crystal & method & proportion of atoms substituted into the seed layer by exchange [%] \\
\hline
palladium deposited at 100 monolayers per second on the (100) face of palladium at 720 K and +2% strain & PBE hop and exchange barriers with kinetic Monte Carlo & 0.0 \\
aluminum deposited at 100 monolayers per second on the (100) face of aluminum at 385 K and −2% strain & PBE hop and exchange barriers with kinetic Monte Carlo & 0.0 \\